r2SCAN ΔSCF on r2SCAN+rVV10 geometries gives an O atom (in C2H3O2; bonded to C, and to Si of the surface) of reacted acetic acid (split into C2H3O2 (on Si) and H (on O)) on dried amorphous SiO2, with strained, exposed Si and 1.4 free OH per nm² (coverage 0.69 per nm²) (remark: its lab check passed, but had no case like this; one small patch, and a learned potential made the glass; the surface is metastable, as it has a lower form; other products may be lower) a core-level O 1s binding energy (from the vacuum level of the adsorbate-free surface, calibrated to one measured line) of 539.16 eV, a core-level O 1s binding-energy shift (relative to the substrate's own line) of 0.99 eV, an initial-state part of the O 1s shift (relative to the substrate's own line) of 0.92 eV and a final-state (screening) part of the O 1s shift (relative to the substrate's own line) of 0.07 eV.